Simulation summary

Crystal, Functional, Remark, Log10 of the desorption rate constant in s⁻¹ (200 °C), Log10 of the desorption rate constant in s⁻¹ (300 °C), Log10 of the desorption rate constant in s⁻¹ (400 °C)
BH2Br/Mo(321), detailed balance with unit sticking on optB88-vdW//rev-vdW-DF2, "the same calculation in rev-vdW-DF2 missed its lab check on binding energies; some starts fell apart, so it may be short-lived", -12.4, -7.3, -3.8